Crystal  Case  Theory  Remark  Thermochemical onset at 0 K [eV]
gas-phase dissociative ionization e⁻ + NMe3 → NMe2⁺ + CH3 + 2 e⁻  parent molecule: trimethylamine  r2SCAN-D4//ωB97X-D3(BJ)  a ground state's spin is unsure; the ion is taken intact, though it has a lower isomer  11.50